DFT results

r2SCAN+rVV10 run on AuPClF3 (space group Pnma) finished: phonon cutoff frequency = 944 1/cm, highest zone-centre LO frequency = 939 1/cm, ⟨ωph⟩ = 313 1/cm, Debye temperature from the mean phonon frequency = 600 K, maximum phonon gap = 341 1/cm, E_ZPE = 58.1 meV atom⁻¹
DFT (r2SCAN) run on rhombohedral Ir2S3 (iridium(III) sulfide) (space group No. 167) finished: phonon cutoff frequency = 461 1/cm, ⟨ωph⟩ = 278 1/cm, Debye temperature from the mean phonon frequency = 533 K, maximum phonon gap = 116 1/cm, E_ZPE = 51.7 meV atom⁻¹, specific heat capacity at constant volume cV (T = 298 K) = 0.220 J g⁻¹ K⁻¹
DFT (r2SCAN) run on A15 Nb3Pt (space group No. 223) finished: phonon cutoff frequency = 282 1/cm, ⟨ωph⟩ = 140 1/cm, Debye temperature from the mean phonon frequency = 269 K, maximum phonon gap = 0 1/cm, E_ZPE = 26.1 meV atom⁻¹, specific heat capacity at constant volume cV (T = 298 K) = 0.202 J g⁻¹ K⁻¹
DFT (r2SCAN) run on tetragonal In5GaS8 (space group No. 82) finished: phonon cutoff frequency = 329 1/cm, ⟨ωph⟩ = 165 1/cm, Debye temperature from the mean phonon frequency = 317 K, maximum phonon gap = 12 1/cm, E_ZPE = 30.7 meV atom⁻¹, specific heat capacity at constant volume cV (T = 298 K) = 0.363 J g⁻¹ K⁻¹